compound, space group, case, method, DOS within ~0.2 eV of EF [states/eV per atom]
MgPd3Pt2, "P-3m1, No. 164", on the lattice of MgPd3Ag2, PBEsol, 0.895
Ba2ZnCd3Ge4, C222, -, HSE06, 0.181
TaNb3Ni2, "Amm2, No. 38", -, BEEF-vdW, 0.855
Y3PbC, Pm-3m, -, WC, 0.448